MnCoPt2Ni2 (P2/m) by DFT (r2SCAN) => bulk modulus 193 GPa
Sr3MoSe6 (P21/c) by DFT (r2SCAN) => mean distance from the Se site to its first shell of neighbours 2.540 Å